Simulation summary

DFT (r2SCAN) run on CaCoAs₂ (No. 129) finished: average Bader volume per Ca atom = 13.4 Å³, average Bader volume per Co atom = 12.8 Å³, average Bader volume per As atom = 24.9 Å³
DFT (r2SCAN) run on RbCN₅O₃ (No. 14) finished: E_above_hull = 644 meV/atom, E_coh = 4.27 eV/atom, density = 2.57 g cm⁻³
DFT (r2SCAN) run on La₃Ni₂In₄ (No. 12) finished: elastic constant C44 = 36.4 GPa, elastic constant C55 = 32.8 GPa, elastic constant C66 = 19.1 GPa, elastic constant C15 = -2.1 GPa, elastic constant C25 = -11.1 GPa, elastic constant C35 = -8.3 GPa
DFT (r2SCAN) run on Nb₂PdPt₃ (No. 25) finished: average Bader volume per Nb atom = 12.6 Å³, average Bader volume per Pd atom = 15.7 Å³, average Bader volume per Pt atom = 17.9 Å³
DFT (r2SCAN) run on HfZr₂NbO (No. 123) finished: Hf–O nearest-neighbor distance = 2.19 Å, Zr–O nearest-neighbor distance = 2.26 Å, Zr–Nb nearest-neighbor distance = 3.15 Å
DFT (r2SCAN) run on Sr2MgSn8 (P4/mmm) finished: average Bader volume per Sr atom = 19.1 Å³, average Bader volume per Mg atom = 6.5 Å³, average Bader volume per Sn atom = 33.3 Å³
DFT (r2SCAN) run on Rh₄SnAs₃ (No. 6) finished: ħω_p (intraband, unscreened) = 2.81 eV, lowest unscreened intraband plasma energy over electric-field directions = 2.22 eV, lowest plasmon energy = 20.12 eV, solar absorptivity of the opaque material = 49 %, visible transmittance T_vis at a film thickness of 10 nm = 22 %, width of the energy range where the principal components of Re ε differ in sign = 0.00 eV
DFT (r2SCAN) run on EuRh₂ (No. 227) finished: shortest Rh–Rh distance = 2.68 Å, Eu–Rh nearest-neighbor distance = 3.15 Å
DFT (r2SCAN) run on CaCu₄Ag₈ (No. 139) finished: modulus of rigidity = 31.1 GPa, tensile modulus = 84.7 GPa, Poisson's ratio σ = 0.36, density = 8.89 g cm⁻³, K = 101 GPa, elastic anisotropy (universal index) = 0.39
r2SCAN+rVV10 run on ReS2O9Cl (P-1) finished: mh* at 14° from [111] = 14 m₀, mh* at 22° from [011̄] = 16 m₀
r2SCAN+rVV10 run on RbSrInCl6 (P-31c) finished: calculated smallest direct band-gap energy Eg,dir = 4.50 eV
r2SCAN+rVV10 run on Cs₂KCmCl₆ (No. 225) finished: local magnetic moment on Cm = 6.65 Bohr magnetons
DFT (r2SCAN) run on Ag₃GeF₆ (No. 58) finished: modulus of rigidity = 11.2 GPa, tensile modulus = 31.7 GPa, Poisson's ratio σ = 0.41, density = 6.18 g cm⁻³, K = 57.9 GPa, elastic anisotropy (universal index) = 3.7
DFT (r2SCAN) run on TiNbMoIr (F-43m) finished: ħω_p (intraband, unscreened) = 4.00 eV, lowest plasmon energy = 14.45 eV, solar absorptivity of the opaque material = 38 %, visible transmittance T_vis at a film thickness of 10 nm = 10 %, mean imaginary part of the interband dielectric function from 800 to 2500 nm = 35
r2SCAN+rVV10 run on La₄AsP₂S (No. 74) (remark: metallic, and in good metals electrons carry most of the heat) finished: Pugh's ductility index (B/G) = 1.67, vl = 5.09 km/s, S-wave velocity VS = 2.94 km/s, average sound velocity = 3.26 km/s, Debye temperature = 322 K, κL,min = 0.67 W/m·K
DFT (r2SCAN) run on SrAuAl2 (Cmcm) finished: PDOS(EF) of strontium 4d orbitals per eV per atom of Sr = 0.44, PDOS(EF) of gold 5d orbitals per eV per atom of Au = 0.068, PDOS(EF) of aluminum 3p orbitals per eV per atom of Al = 0.35